DFT results

compound & space group & case & method & remark & site energy (14.3 Å from the fault's middle towards the anion face, beside 1 C) [eV] & site energy (14.5 Å from the fault's middle towards the cation face, beside 1 C) [eV] & site energy (14.7 Å from the fault's middle towards the anion face, beside 1 C) [eV] \\
\hline
silicon carbide (SiC) & No. 186 & interstitial H at the triple Shockley stacking fault (5,3) on (0001), 4H polytype, Zhdanov numbers counted towards the Si face, charge +1, relative to its lowest site in the bulk on the polar fault's lower-energy side & r²SCAN (VASP) & not checked against measurements; a relaxation didn't converge; uncertain by about 0.01 eV from the potential step across the fault & 0.005 & 0.446 & 0.031 \\